Compound	System	Method	Remark	Result
gallium mononitride	complex formed by a N vacancy and a substitutional S impurity at the N site, charge 0, Cs symmetry, local vibrational mode: the highest of 3, mainly a stretch of Ga-S, in a phonon gap	r²SCAN	the structure may be metastable in r2SCAN	share of the mode's kinetic energy (on the defect's S) 0.76; share of the mode's kinetic energy (on a Ga 2.27 Å from the defect's S) 0.17; angle of the motion from the c axis (for the defect's S) 73 degrees
indium monophosphide	complex formed by P on the In site and a substitutional Mg impurity at the In site, charge 0, C1 symmetry, local vibrational mode: the 11th highest of 12 found about its light atoms, in a phonon gap	r²SCAN	further local modes may be missing	share of the mode's kinetic energy (on the defect's P) 0.23; share of the mode's kinetic energy (on the defect's Mg) 0.14; share of the mode's kinetic energy (on a P 2.51 Å from the defect's Mg) 0.06; share of the mode's kinetic energy (on a P 2.61 Å from the defect's P) 0.06; share of the mode's kinetic energy (on a P 2.30 Å from the defect's P) 0.05; share of the mode's kinetic energy (on a nearby In, the highest in share of 3 such) 0.04
4H-carborundum	complex formed by a substitutional B impurity at the Si site and a substitutional B impurity at the Si site, 4H polytype, charge -1, C1 symmetry, local vibrational mode: the 3rd highest of 5, mostly of atoms other than the defect's B and B, in a phonon gap	r²SCAN	-	share of the mode's kinetic energy (on a C 1.75 Å from the defect's B) 0.18; share of the mode's kinetic energy (on a C 1.65 Å from the defect's B) 0.17; share of the mode's kinetic energy (on a C 1.66 Å from the defect's B) 0.16; share of the mode's kinetic energy (on a C 1.77 Å from the defect's B) 0.12; share of the mode's kinetic energy (on the defect's B with the longer distance to its nearest C) 0.04; share of the mode's kinetic energy (on a C 1.81 Å from the defect's B) 0.04